Calculated properties

crystal & symmetry & case & functional & remark & result \\
\hline
AlZn$_{2}$CuS$_{4}$ & #121 & Ti$_{Al}$, substitution level 1/5 & GGA-PBEsol & - & net spin moment of the cell 1 μB; largest spin moment on one atom 0.744 μB \\
Mg3Cd3Se4Te2 & P3m1 & Bi substituting for Te (next to 4 Cd), 1 in 8 & optB86b-vdW & doubtful: the moment doesn't fit the electron count, so bands are partly filled on this k-mesh & net spin moment of the cell 0.556 μB; largest spin moment on one atom 0.204 μB \\
HfTaMn2 & P4/mmm & Sc substituting for Hf, 1 in 8 & GGA-PBEsol & doubtful & net spin moment of the cell 0.003 μB \\
MgAl2O4 & Cmcm & Ta substituting for Al, 1 in 12 & r²SCAN+D3(BJ) & - & net spin moment of the cell 2 μB; largest spin moment on one atom 0.867 μB \\
BaTiO3 & C2221 & Cs substituting for Ba (site 1 of 2), 1 in 6 & SOGGA & - & net spin moment of the cell 1 μB; largest spin moment on one atom 0.462 μB \\
ScIn2CrS6 & R3 & neutral Li interstitial, 40-atom cell & r2SCAN meta-GGA & - & net spin moment of the cell 13 μB; largest spin moment on one atom 3.015 μB \\
ZnHfN2 & I-42d & C substituting for N, 1 in 16 & r²SCAN+rVV10 & - & net spin moment of the cell 1 μB; largest spin moment on one atom 0.464 μB \\
Ga2AlP3 & Cm & neutral P vacancy (site 4 of 6), 36-atom cell & GGA-PBEsol & doubtful & net spin moment of the cell 0.199 μB; largest spin moment on one atom 0.020 μB \\
Sc3PdAg3O8 & C2/m & Cd substituting for Ag (site 2 of 2), 1 in 6 & AK13 & - & net spin moment of the cell 1 μB; largest spin moment on one atom 0.285 μB \\
Ruddlesden–Popper Ti$_{2}$Sr$_{3}$O$_{7}$ & - & Bi$_{Ti}$, substitution level 1/8 & AM05 & doubtful & net spin moment of the cell 0.004 μB; largest spin moment on one atom 0.001 μB \\
Nb$_{2}$Cs$_{5}$S$_{4}$Br$_{9}$ & #71 & V$_{Nb}^{0}$, calculated in a cell of 40 atoms & GGA-PBEsol & - & net spin moment of the cell 1 μB; largest spin moment on one atom 0.294 μB \\
SrVZnF6 & P312 & neutral V interstitial, 27-atom cell & SOGGA & - & net spin moment of the cell 12 μB; largest spin moment on one atom 2.650 μB \\
Cd3In2O6 & R3m & Mg substituting for In (5-fold site), 1 in 6 & GGA-PBEsol & doubtful & net spin moment of the cell 0.500 μB; largest spin moment on one atom 0.100 μB \\
NiBa$_{3}$O$_{4}$ & #167 & Lu$_{Ba}$, substitution level 1/12 & r2SCAN meta-GGA & - & net spin moment of the cell 7 μB; largest spin moment on one atom 1.398 μB \\
Ga$_{2}$In$_{5}$P$_{4}$As$_{3}$ & #8 & O$_{P}$ (site 3 of 4), substitution level 1/12 & mBEEF & doubtful: the moment doesn't fit the electron count, so bands are partly filled on this k-mesh & net spin moment of the cell 0.795 μB; largest spin moment on one atom 0.057 μB \\
sodium sulfite & #147 & Na$_{S}^{0}$, calculated in a cell of 36 atoms & r²SCAN+rVV10 & - & net spin moment of the cell 3 μB; largest spin moment on one atom 0.962 μB \\
Zn$_{2}$CdTe$_{3}$ & #156 & V$_{Zn}^{0}$ (site 4 of 4), calculated in a cell of 36 atoms & GGA-PBEsol & doubtful: the moment doesn't fit the electron count, so bands are partly filled on this k-mesh & net spin moment of the cell 0.584 μB; largest spin moment on one atom 0.060 μB \\
PbGeP2O8 & C2/c & neutral P-on-Ge antisite, 48-atom cell & DFT-LDA & - & net spin moment of the cell 1 μB; largest spin moment on one atom 0.358 μB \\
nickel dioxide & - & Cl$_{O}$ in a sheet, substitution level 1/24 & HSE06 hybrid DFT & - & net spin moment of the cell 1 μB \\
Cr$_{3}$InMg$_{2}$S$_{8}$ & #166 & P$_{S}$ (next to 3 Cr and 1 Mg), substitution level 1/16 & TM & not the ground state & net spin moment of the cell 17 μB; largest spin moment on one atom 2.921 μB \\
MnMgO$_{2}$ & #11 & Mn$_{Mg}^{0}$ (site 2 of 2), calculated in a cell of 32 atoms & r2SCAN meta-GGA & - & net spin moment of the cell 5 μB; largest spin moment on one atom 4.466 μB \\
SnHf$_{2}$Pb$_{3}$O$_{9}$ & #156 & Au$_{Pb}$ (site 3 of 3), substitution level 1/9 & optPBE-vdW & - & net spin moment of the cell 1 μB; largest spin moment on one atom 0.403 μB \\
BeCs$_{4}$P$_{2}$ & #166 & V$_{Cs}^{0}$ (16-fold site), calculated in a cell of 28 atoms & r2SCAN meta-GGA & doubtful & net spin moment of the cell 0.250 μB; largest spin moment on one atom 0.017 μB \\
Cs$_{2}$TeOF$_{4}$ & #63 & V$_{Cs}^{0}$ (12-fold site), calculated in a cell of 32 atoms & GGA-PBEsol & - & net spin moment of the cell 1 μB; largest spin moment on one atom 0.124 μB \\
LaSAt & #166 & As$_{S}$, substitution level 1/8 & r²SCAN+D3(BJ) & - & net spin moment of the cell 1 μB; largest spin moment on one atom 0.471 μB \\
In$_{2}$TeS & - & P$_{S}$ in a sheet, substitution level 1/9 & r2SCAN meta-GGA & - & net spin moment of the cell 1 μB; largest spin moment on one atom 0.398 μB \\
strontium hafnate & #62 & vanadium incorporated on the strontium sublattice, substitution level 1/8 & GGA-PBEsol & - & net spin moment of the cell 3 μB; largest spin moment on one atom 2.204 μB \\
MnLi$_{2}$TeO$_{6}$ & #146 & Se$_{Te}$, substitution level 1/4 & r²SCAN+rVV10 & - & net spin moment of the cell 12 μB; largest spin moment on one atom 2.595 μB \\
wolframite indium tantalate & #13 & Ge$_{Ta}$, substitution level 1/4 & DFT-LDA & - & net spin moment of the cell 0.999 μB; largest spin moment on one atom 0.248 μB \\
perovskite Mn$_{2}$CrSbO$_{6}$ & - & V$_{Sb}^{0}$, calculated in a cell of 40 atoms & r2SCAN meta-GGA & not the ground state & net spin moment of the cell 47 μB; largest spin moment on one atom 4.234 μB \\
strontium orthostannate & #138 & Ru$_{Sr}$, substitution level 1/8 & GGA-PBEsol & - & net spin moment of the cell 4 μB \\
Bi$_{2}$Sb$_{4}$S$_{4}$Te$_{5}$ & - & Ge$_{Bi}$ (next to 2 S and 4 Te) in a sheet, substitution level 1/4 & HSE06 hybrid DFT & doubtful & net spin moment of the cell 1 μB \\